DFT results

When the band of the bend of SiH bonded to three Si (4 modes per cell) at the reacting site after the step Cl* + H* → HCl(g) (at two bonded surface atoms (Ge-Cl and Ge-H)) on otherwise H-terminated Si(110) (lateral cell size 1.3 nm²) is calculated with GGA-PBEsol (remark: not checked against measurements; the product may have lower forms; rough, from few k-points), the absolute IR intensity A per cell (E ∥ surface, both directions summed) is 1200 km/mol.

When the band of the bend of OH bonded to Si (mixed with the Si-O stretch of OH bonded to Si; motion of the slab's own bonds; the 3rd highest in wavenumber of 3 such; one mode per cell) at the reacting site before the step O-H* + O-SiMe2(NMe2)* → (O)2SiMe2* + HNMe2 (earlier: SiMe2(NMe2)2 binds at O-H and loses NMe2 as HNMe2) on SiO₂ (amorphous, surface OH: 4.1 nm⁻²) (lateral cell size 1.5 nm²) is calculated with GGA-PBEsol (remark: not checked against measurements; one small patch, and a learned potential made the glass), the per-cell infrared absorption intensity for light polarized normal to the surface is 0.1 km/mol.